{"formula": "c-trizirconium tetranitride", "xc": "HSE06 with spin-orbit coupling where it matters, at 300 K", "electron density-of-states effective mass (HSE06) [m0]": 0.64}